Simulation summary

Cu4Ag in I4/m / PBEsol / density of states within about 0.2 eV of the Fermi level 0.301 states/eV per atom
WCo₄Al₅ in P4/mmm, #123 / r2SCAN+rVV10 (remark: doubtful: the cells may be in different spin or electronic states, so their differences needn't come from the stated change) / density of states within about 0.2 eV of the Fermi level 0.331 states/eV per atom
InAl₃N₃As in Cm, #8, in the unit cell of InAl₃N₃P / AM05 / density of states within about 0.2 eV of the Fermi level 0.136 states/eV per atom
Au₅Cu₃ in P4/mmm, #123 / GAM (remark: doubtful: it relaxed to a cell whose proportions differ from the given one's by over 8%) / volume 16.5 Å³ per atom
CsFeI₃ in P6₃/mmc, #194, spin polarisation off / HSE06 / volume 38.3 Å³ per atom
Ba2TiSnO6 in Fm-3m / r2SCAN (remark: doubtful) / electron effective mass 3.15 electron masses
ordered Ge₁.₂₅Si₁.₇₅C in Pm, #6, under 5 GPa / TM / density of states within about 0.4 eV of the Fermi level 0.098 states/eV per atom
ordered Sn₀.₇₅Si₀.₇₅Ge₀.₅C in P3m1, #156, under 1 GPa / r2SCAN+rVV10 / volume 16.5 Å³ per atom
ScPt₂Zn₂ in P4/mmm, #123 / optPBE-vdW / formation energy -0.71 eV per atom
21R-SiC in R3m, #160, under 4 GPa / GFN1-xTB (tight binding) / hole mass (harmonic mean over directions) 0.893 m_e; vs experimental value: SiC (α, P63mc) at ambient pressure: hole mass = 1 m_e (weighted average)
CoPt3Cu4 in C2/m / r2SCAN / volume 13.2 Å³ per atom
KYIn₂Cl₆ in R3, #146, R3 configuration, 100% heteroatomic pairs / PET-MAD-S 1.6 (machine-learned potential) / volume 33.1 Å³ per atom